First-principles data

r2SCAN+rVV10 on r2SCAN geometries run on TaN (P-6m2), cleavage through a sheet of Mn on Ta sites in the (10-10) plane, WC-type structure, 2.95 Mn per nm² or 1 per 4 primitive cells of the plane, neutral cell, cut between atomic planes 1.70 Å apart, with N outermost on one side and Ta on the other (remark: not checked against measurements; r2SCAN probably overstates the clean faces' magnetism; the clean faces are a reconstruction, which may need heat to form) finished: change in the relaxed work of separation per Mn atom (its segregation energy from the crystal to the new surface, negative if it embrittles) = -0.11 eV, relative change in the relaxed work of separation (from the pure crystal's) = -1.0 %, relaxed work of separation (both faces together) = 4.89 J/m²
harmonic transition-state theory on rev-vdW-DF2 run on reaction Rh(CH2CHCHCH2)(Cp)* → Rh(cyclo[CCHCHCHCH])(CH2CHCHCH2)* + H* on Rh(211) precovered with 11.2 H per nm², 1.78 nm² cell (remark: this method missed its lab check on clean surfaces' barriers; may be too fast, as any rise to the separated fragments isn't counted) finished: log10 of the forward rate constant in s⁻¹ (200 °C) = 8.2, log10 of the forward rate constant in s⁻¹ (300 °C) = 9.0, log10 of the forward rate constant in s⁻¹ (400 °C) = 9.6, log10 of the reaction probability per collision from the gas (300 °C, if the layer doesn't block it) = 0.0
TASK run on W_Ga with added H near the a-HfO2/a-InGaZnO4 interface, 6.1 Å into the amorphous InGaZnO4 from interface 1 (remark: one site in one model; one charge is only metastable; the glass itself may hold the carrier; includes a wider rearrangement of the stack; an unsure charge correction; not checked against measurements) finished: transition level above valence band of amorphous InGaZnO4 (+4/+3) = 2.84 eV, transition level above valence band of amorphous InGaZnO4 (+4/+2) = 2.60 eV
LC-ωPBE-D3(BJ)/SMD//B3LYP-D4 run on aqueous cleavage of the Si-Ge bond of Si(OH)2-Ge on an edge of a ten-atom cage cut from silicon and capped with H, as on a (100) face, with Si elsewhere (a cluster model of SiGe) by HF, 3 further explicit waters, etchant at 1 mol/L, associative path (remark: this method missed its lab check; the change with temperature is unreliable; ωB97M-V's barriers for Ge and SiGe are far above those from measured etch rates) finished: log10 of the Eyring rate per bond in s⁻¹ (80 °C, 1 mol/L of etchant) = 2.5
harmonic transition-state theory on rev-vdW-DF2 run on loss of one O atom from adsorbed CCCHCHCO to the Ir(100) surface, leaving CCHCHCC* and O* (remark: this method missed its lab check on barriers) finished: log10 of the forward rate constant in s⁻¹ (200 °C) = 4.2, log10 of the forward rate constant in s⁻¹ (300 °C) = 5.6, log10 of the forward rate constant in s⁻¹ (400 °C) = 6.6, log10 of the backward rate constant in s⁻¹ (300 °C, per site at unit coverages) = 8.0
PBE0-D3(BJ)/SMD//B3LYP-D4 with no outer waters and a literature proton hydration energy run on the aqueous equilibrium [Sn(C6H6O7)(OH)2(H2O)2] ⇌ [Sn(C6H5O7)(OH)2(H2O)]⁻ + H2O + H⁺, ligand, in any protonation state: citrate (remark: the same calculation in ωB97M-V/SMD missed its lab check; the method's mean absolute error on like measurements is 4.1 log units) finished: pKa at 25 °C = -2.2
r2SCAN+rVV10 run on alpha-AlF3 (01-12), 6-fold coordinated site, reaction Al* + TMEDA(g) → Al(TMEDA)* (TMEDA = tetramethylethylenediamine) at a top Al atom (originally bonded to 6 F), 1.92 nm² cell (remark: not checked against measurements) finished: reaction energy of the ligand's uptake = -3.01 eV
HSE run on alpha-Ga2O3 (R-3c), Ni substituting for Ga (NiGa), charge -1, 2 unpaired electrons finished: on-site force constant of Ni (softest direction) = 12.9 eV/Å², on-site force constant of Ni (intermediate direction) = 15.4 eV/Å², on-site force constant of Ni (stiffest direction) = 15.4 eV/Å²
r²SCAN run on polar Pca2₁ Hf0.5Zr0.5O2 containing Tm on 6.25% of cation sites together with compensating O-site vacancies on 1.56% of O sites, stress-free, one quasi-random Hf15Zr15Tm2O63 cell, single domain, axis 1 the long one and 3 along the polarization as counted from fluorite (remark: not checked against measurements) finished: piezoelectric constant d33 = -1.6 pm/V, piezoelectric constant d31 = -2.8 pm/V, piezoelectric constant d32 = -2.4 pm/V, piezoelectric constant d15 = -3.0 pm/V, piezoelectric constant d24 = 7.6 pm/V, piezoelectric constant d33,f of a clamped film (along c) = -3.18 pm/V
HSE run on α-quartz SiO2 (P3_221), complex of S substituting for O and F in an interstitial position (S_O–F_i), in its lowest form at each charge (remark: not checked against measurements) finished: lowest principal value of the elastic dipole (positive if it expands the crystal) (charge -1, Fermi level at the valence band top) = 4.7 eV, middle principal value of the elastic dipole (positive if it expands the crystal) (charge -1, Fermi level at the valence band top) = 8.6 eV, highest principal value of the elastic dipole (positive if it expands the crystal) (charge -1, Fermi level at the valence band top) = 11.9 eV
r²SCAN run on NbSi2 (P6222), Sb on Nb's site finished: Bader charge of Sb = 0.14 e, magnetic moment of Sb = 0 μB, relaxation volume = 11.3 Å³, shortest Sb-Si distance = 2.72 Å, shortest Sb-Nb distance = 3.23 Å
DD-PBE0 on HSE06 geometries run on corundum (Al2O3), Ru in an interstitial position (Ru_i), charge +3, spin 1/2, about C1 symmetry, nucleus: O with 3 Al at 1.86 to 2.08 Å and 1 Ru at 1.93 Å, 1.93 Å from the atom with the most spin finished: isotropic ¹⁷O hyperfine coupling a = -1.62 MHz, axial ¹⁷O hyperfine coupling b (A∥ = a + 2b) = -7.27 MHz, quadrupole coupling eQVzz/h of ¹⁷O = 4.23 MHz, net spin on the atom (in its Voronoi cell) = 0.037 electrons
optB88-vdW//rev-vdW-DF2 run on the reaction Mo((CH3)3CN)2Cl2(g) + 1/2 Si2H6(g) → Mo(s) + 2 CH3C(CH2)CH3(g) + SiCl2(g) + 5/2 H2(g) + N2(g) (remark: this method missed its lab check, putting depositions too far uphill) finished: electronic reaction energy = 2.79 eV, reaction free energy with each gas at 1 bar (200 °C) = -1.13 eV, reaction free energy with each gas at 1 bar (300 °C) = -1.84 eV, reaction free energy with each gas at 1 bar (400 °C) = -2.55 eV
r²SCAN run on Al_Ga point defect close to the interface of amorphous Al2O3 on amorphous InGaZnO4, 2.2 Å into the amorphous InGaZnO4 from interface 1, at a site bonded to 5 O (remark: one site in one model; a metastable level in HSE06; includes a wider rearrangement of the stack; the same calculation in HSE06 missed its lab check) finished: transition level above valence band of amorphous InGaZnO4 (+1/0) = 0.03 eV
PBEsol on HSE06 geometries run on Hf0.5Zr0.5O2-on-SiO2 dielectric stack on the (001) surface of silicon, interstitial H (charge -1; 4.7 Å into the amorphous Hf0.5Zr0.5O2 from the SiO2/Hf0.5Zr0.5O2 interface nearest the channel's lower face; nearest its centre are H at 0.0 Å, Zr at 2.0 Å and Zr at 2.1 Å) in a stack (remark: atoms' shifts narrowly missed their lab check; one small model of the interface) finished: initial-state Zr 3d binding-energy shift caused by the defect (one atom 2.0 Å from the defect's centre) = -0.23 eV, initial-state Zr 3d binding-energy shift caused by the defect (one atom 2.1 Å from the defect's centre) = -0.20 eV, initial-state O 1s binding-energy shift caused by the defect (one atom 2.2 Å from the defect's centre) = -0.37 eV, initial-state Hf 4f binding-energy shift caused by the defect (one atom 2.4 Å from the defect's centre) = -0.03 eV, initial-state O 1s binding-energy shift caused by the defect (one atom 2.4 Å from the defect's centre, the 3rd highest in value of 3 sorts there) = -0.46 eV, initial-state O 1s binding-energy shift caused by the defect (one atom 2.4 Å from the defect's centre, the 2nd highest in value of 3 sorts there) = -0.18 eV
HSE run on ordered Hf0.5Zr0.5O2 (Pc), complex of F substituting for O and N substituting for O (FO–NO), polar orthorhombic phase, Hf and Zr in alternate (001) planes, charge +1, spin 1/2, on the O site with 1 Hf and 2 Zr at a mean 2.11 Å and the O site with 2 Hf and 1 Zr at a mean 2.11 Å, about C1 symmetry, nucleus: Hf with 1 N at 2.11 Å and 6 O at 2.12 to 2.23 Å, 2.11 Å from the atom with the most spin (remark: this charge is never the stable one) finished: net spin on the atom (in its Voronoi cell) = -0.003 electrons, net s spin on the atom (in its PAW sphere) = -0.001 electrons, net p spin on the atom (in its PAW sphere) = -0.001 electrons, net d spin on the atom (in its PAW sphere) = -0.005 electrons
r2SCAN+rVV10 run on polar orthorhombic (Pca21) ZrO2 with Zn on 3.12% of the cation sites and compensating vacancies on 1.56% of the O sites, (001) film at 0% biaxial strain, one quasi-random Zr31ZnO63 cell, uniform polarization reversal with oxygen crossing the cation planes, through Pbcm finished: volume per cation site (at the transition state) = 33.19 Å³, theoretical band gap (at the transition state) = 3.64 eV
HSE06 on r2SCAN geometries run on MgF2 (P4_2/mnm), rutile-type structure, in tension along [100], other stresses relaxed (remark: on a coarse k-mesh that may miss the band edges) finished: band gap (at r2SCAN's highest stress) = 8.33 eV
binary-encounter-Bethe (BEB) theory on G0W0 levels//ωB97X-D3(BJ) run on gaseous Mo(CO)3(PH3), name: tricarbonyl(phosphine)molybdenum (remark: not checked against measurements) finished: total electron-impact ionization cross section at 50 eV = 20.0 Å², total electron-impact ionization cross section at 70 eV = 21.2 Å², total electron-impact ionization cross section at 100 eV = 20.7 Å², total electron-impact ionization cross section at 200 eV = 16.7 Å², total electron-impact ionization cross section at 500 eV = 9.97 Å², total electron-impact ionization cross section at 1000 eV = 6.08 Å²
r2SCAN ΔSCF on r2SCAN+rVV10 geometries run on hydroxylated monoclinic HfO2(-111), with 2.3 terminal OH and 2.3 bridging OH per nm², Cu atom (in C5H12CuSi; bonded to 2 C, and to 2 O of the surface) of the adsorbed product of the step O-H* + Cu(hfac)(vtms) → O-Cu(vtms)* + Hhfac (vtms = vinyltrimethylsilane), coverage 0.76 per nm² (remark: not checked against measurements; the product may have lower forms; less sure for a transition metal in a compound) finished: core-level Cu 2p3/2 binding-energy shift (relative to Cu bonded to 2 O and 2 C in gaseous Cu(hfac)(vtms)) = -1.19 eV, initial-state part of the Cu 2p3/2 shift (relative to Cu bonded to 2 O and 2 C in gaseous Cu(hfac)(vtms)) = -0.25 eV, final-state (screening) part of the Cu 2p3/2 shift (relative to Cu bonded to 2 O and 2 C in gaseous Cu(hfac)(vtms)) = -0.94 eV
r²SCAN run on amorphous In-Ga-Zn oxide (In:Ga:Zn = 3:2:1), O atom (bonded to 3 In and 1 Ga; 3.72 Å from the defect) at interstitial H (charge -1; as H on metal; nearest metals In at 1.8 Å, In at 2.2 Å, Zn at 2.8 Å, In at 3.2 Å and Ga at 3.4 Å) (remark: not checked against measurements; a learned potential made the glass; usually not the lowest form at this charge; without the cell's charged background, about 0.2 eV higher per unit of positive charge; with the core hole its sign may differ) finished: initial-state O 1s binding-energy shift (relative to its element's mean in the defect-free film) = -0.32 eV, initial-state O 1s binding-energy shift (relative to the same atom without the defect) = -0.24 eV
r²SCAN run on w-AlN, complex of Si substituting for Al and a vacancy on the Al sublattice (SiAl–VAl), net spin 1 μB at charge -1 and 0 μB at charge -2, in a metastable form at charge -1 (remark: this method missed its lab check) finished: transition level above valence band (-1/-2) = 1.92 eV, transition level below conduction band (-1/-2) = 2.98 eV
r2SCAN with half a core hole run on amorphous In-Ga-Zn-O (In:Ga:Zn = 1:1:2), O atom (neighbours Zn at 1.85 Å (which has 3 O), Zn at 2.02 Å (4 O), Zn at 2.02 Å (4 O), In at 2.14 Å (5 O)), defect-free, quenched sample 7, rearranged to a lower form, 1 eV broadening, energy scale calibrated to ZnO's measured peak (remark: such values missed their lab check; a learned potential made the glass) finished: onset of the O K-edge absorption (where the cross-section reaches 0.25 Mb) = 532.23 eV, centroid of the O K-edge absorption (over 528 to 548 eV) = 539.05 eV, peak energy of the O K-edge absorption (1st of 3 peaks) = 534.4 eV, peak energy of the O K-edge absorption (2nd of 3 peaks) = 537.8 eV, peak energy of the O K-edge absorption (3rd of 3 peaks) = 541.9 eV
HSE run on nickel atom replacing sulfur in a free-standing 1T-HfS2 monolayer (remark: a hybrid suits the metal reservoir poorly; a lower bound, as the guest's own compounds aren't counted; not checked against measurements) finished: formation energy when neutral (Hf-rich, with Ni from fcc Ni) = 1.45 eV, formation energy when neutral (S-rich, with Ni from fcc Ni) = 4.11 eV